* Si(100)-(2×1) with two Cl atoms per dimer, one at each end, surface Si atom (bonded to Cl and 2 Si, and to N of the adsorbate; 1.5 Å below the adsorbate-free surface's top heavy atom) beside reacted NF3 (split into N (on Si) and 3 × F (on Si)), 0.85 nm⁻² coverage: PBEsol ΔSCF on r2SCAN+rVV10 geometries (remark: other products may be lower) BE(Si 2p3/2) relative to E_vac of the surface prior to adsorption (single-line experimental calibration) 105.74 eV, binding energy offset of the silicon 2p3/2 photoemission peak from the substrate's own peak 0.73 eV
* amorphous SiO2 with 4.1 OH per nm², Si atom (in C5H15N2Si; bonded to 2 N and C, and to O of the surface) of the adsorbed product of the step O-H* + SiMe2(NMe2)2 → O-SiMe(NMe2)2* + CH4, coverage 0.69 per nm²: HSE06 ΔSCF on r2SCAN+rVV10 geometries (remark: its lab check passed, but had no case like this; one small patch, and a learned potential made the glass; the surface is metastable, as it has a lower form; the product may have lower forms) BE(Si 2p3/2) relative to E_vac of the surface prior to adsorption (single-line experimental calibration) 107.09 eV, binding energy offset of the silicon 2p3/2 photoemission peak from the substrate's own peak -1.82 eV